Compound & Space group & Method & Computed least direct gap [eV] \\
\hline
HfSi2N4 & Pnma & r2SCAN meta-GGA & 2.11 \\
InFeO$_3$ & R3m, #160 & HSE06 hybrid DFT & 3.05 \\
TiScMnO$_5$ & P2$_1$/m, #11 & r2SCAN+U & 1.27 \\
Ti$_2$Rb$_4$NH$_2$OF$_{15}$ & P1, #1 & HSE06 hybrid DFT & 5.48 \\